Task: estimate the PBEsol+SOC result for NdCuSi (#194).
Answer: density of states within about 0.2 eV of the Fermi level 2.535 states/eV per atom, largest spin moment on one atom 2.941 μB and largest orbital moment on one atom, in size 2.421 μB

Q: What does HISS give for a neutral In-on-Ga antisite in InGa2Al2N5 (Imm2) (30-atom cell)?
A: The calculated widest gap near the Fermi level is 3.789 eV and the calculated gap between filled and empty levels is 3.789 eV.